Computed values

Task: estimate the DD-RSH-CAM result for vanadium incorporated on the Mg sublattice in ordered Mg0.75Cd0.25Te (No. 215) (alloy with an ordered atomic arrangement) (remark: spin-orbit coupling matters here, and is left out; less sure for a partly filled d or f shell; this method missed its lab check).
Answer: donor level (+1/0) above Ev 0.79 eV and donor level (+1/0) below Ec 2.56 eV

Q: What does HISS give for Mg incorporated on the Cu sublattice in cuprite (red copper oxide) (N↑ − N↓ equivalent to 1 μB at q = 0 and 0 μB at q = -1, higher-lying local minimum at q = -1) (remark: it has rearranged away from the named sites; this method missed its lab check)?
A: The acceptor level (0/-1) above Ev is 2.33 eV and the acceptor level (0/-1) below Ec is 0.52 eV.

Task: estimate the r²SCAN result for the complex formed by Zr incorporated on the Si sublattice and the F interstitial in α-quartz silicon(IV) oxide (most stable geometry for each charge state) (remark: not checked against measurements).
Answer: acceptor level (0/-1) above Ev 1.20 eV, linear pressure coefficient of ε(0/-1) − E_VBM 90 meV/GPa and pressure coefficient of EC − ε(0/-1) 3 meV/GPa

Task: estimate the HSE result for Ti incorporated on the Zr sublattice in baddeleyite (zirconium(IV) oxide) (μ_tot(q = -1) = 1 μB, μ_tot(q = -2) = 2 μB).
Answer: double acceptor level (-1/-2) above Ev 5.14 eV and double acceptor level (-1/-2) below Ec 0.15 eV

Task: estimate the DD-r2SCAN result for the complex formed by Ca incorporated on the Ga sublattice and a vacant Ga site in beta-gallium sesquioxide (on a 4-coordinated Ga (⟨Ga–O⟩ = 1.84 Å) and a 6-coordinated Ga (⟨Ga–O⟩ = 2.00 Å), M = 2 μB (q = +2) and 1 μB (q = +1), metastable structure at q = +2, +1) (remark: one charge is never the lowest (negative U); the same atoms are lower as another defect; may be a broken-symmetry spin state).
Answer: double donor level (+2/+1) above Ev 0.82 eV and double donor level (+2/+1) below Ec 4.72 eV

Q: What does HSEsol give for the complex formed by F incorporated on the O sublattice and In incorporated on the Hf sublattice in monoclinic hafnium(IV) oxide (No. 14) (most stable geometry for each charge state) (remark: not checked against measurements)?
A: The donor level (+1/0) above Ev is 0.29 eV, the linear pressure coefficient of ε(+1/0) − E_VBM is 4 meV/GPa and the pressure coefficient of EC − ε(+1/0) is 8 meV/GPa.

Q: What does HISS give for Cl on C's site in C (Fd-3m) (net spin 2 μB at charge -1 and 1 μB at charge -2) (remark: this method missed its lab check)?
A: The double acceptor level (-1/-2) above Ev is 5.83 eV and the double acceptor level (-1/-2) below Ec is 0.19 eV.

Task: estimate the r2SCAN with HSE06 band edges result for the Fe interstitial in ordered Hf0.5Zr0.5O2 (No. 4) (alloy with an ordered atomic arrangement) (remark: a lower state may be missing; less sure for a partly filled d or f shell; an unsure finite-size correction; the carriers may be the host's own; a charge may not be stable; the host's gap may be too narrow).
Answer: transition level (+5/+4) above Ev 0.54 eV and transition level (+5/+4) below Ec 5.17 eV